{"compound": "AuNO2F6", "space_group": "No. 10", "system": "P = 1.5 GPa", "method": "HSE06+D3(BJ)", "computed electronic band gap [eV]": 4.29}